Computed values

TbCo2P in Pnma, (120) surface, no spin / r²SCAN (remark: perhaps lowered by a distortion) / surface energy 1.4 J m-2
CrSnTe2 in R-3m / r2SCAN+rVV10 / atomic volume 27 Å³/atom